DFT results

Formula  Symmetry  System  Method  Remark  Vertical photoionisation energy for electron release from charge state -3 [eV]
monoclinic HfO2  P21/c  interstitial B, net spin 1 μB at charge -2 and 0 μB at charge -3, in a metastable form at charge -3  HISS  one charge is never the lowest (negative U); such values missed their lab check  2.13